Computed values

ScSe2, nanosheet by r²SCAN+D3(BJ) => electron affinity 4.42 eV
(0001)-oriented ilmenite-type ZnSnO3 surface (R-3), film thickness 4.7 Å by GGA-PBEsol => electron affinity 4.28 eV
(001)-oriented orthorhombic AlSiP3 surface (Pnma), film thickness 12.1 Å by HSE12s => electron affinity 4.56 eV
MgHgZn2S4 (R3m), (11-20) surface, 3.9 Å film by HSE => electron affinity 3.24 eV
hexagonal PbO (P6_3mc), nanosheet, number of layers: 4 by r²SCAN (remark: doubtful) => electron affinity 2.33 eV
(11-20)-oriented rhombohedral BaSiF6 surface (R-3m), film thickness 14.4 Å by rMS-RPBEl => electron affinity 0.97 eV
(110)-oriented cubic Rb3RhH6 surface (Fm-3m), film thickness 6.1 Å by optB86b-vdW => electron affinity 1.88 eV
(100)-oriented tetragonal CaFeCoC2 surface (I-4m2), film thickness 6.8 Å by GGA-PBEsol => electron affinity 4.33 eV
(110)-oriented orthorhombic HgZn2S3 surface (Cmc2_1), film thickness 7.6 Å by r²SCAN => electron affinity 4.06 eV
(10-10)-oriented trigonal Cs3ClBr2 surface (P-3m1), film thickness 8.7 Å by HISS => electron affinity 1.51 eV
CaSnO3 (R-3), (11-20) surface, 8.3 Å film by GGA-PBEsol => electron affinity 4.18 eV
(010)-oriented orthorhombic PbSnS2 surface (Pmmn), film thickness 5.8 Å by HSE => electron affinity 2.66 eV
monoclinic InGa2Te2Se (Cm), nanosheet, number of layers: 2 by r²SCAN+D3(BJ) => electron affinity 3.71 eV
(10-10)-oriented trigonal MgZn5Se4Te2 surface (P31m), film thickness 18.5 Å by HSE => electron affinity 3.49 eV
FeIn2Se4 (I-42m), (101) surface, 10.3 Å film by r²SCAN => electron affinity 4.88 eV
(001)-oriented orthorhombic BaSn2O3 surface (Imma), film thickness 15.4 Å by WC => electron affinity 3.17 eV